Simulation summary

monoclinic HfO2 (P21/c), Ba on Hf's site, charge -1, spin 1/2, about C1 symmetry, nucleus: Hf with 7 O at 2.00 to 2.75 Å, 2.75 Å from the atom with the most spin | r2SCAN on HSE06 geometries (remark: this charge is never the stable one; the isotropic part lacks core polarization) | ¹⁷⁷Hf Fermi contact hyperfine interaction: -14.5 MHz | ¹⁷⁷Hf anisotropic hyperfine parameter b (A∥ = a + 2b): 0.29 MHz
HfZrO4 (Pc, no. 7), substitutional Ag on the Hf site, polar orthorhombic phase, Hf and Zr in alternate (001) planes, charge 0, spin 1/2, about C1 symmetry, nucleus: Hf with 8 O at 2.04 to 2.69 Å, 2.69 Å from the atom with the most spin | r2SCAN on HSE06 geometries (remark: hardly checked against measurements for such a metal; the isotropic part lacks core polarization) | ¹⁷⁷Hf Fermi contact hyperfine interaction: -7.67 MHz | ¹⁷⁷Hf anisotropic hyperfine parameter b (A∥ = a + 2b): -0.36 MHz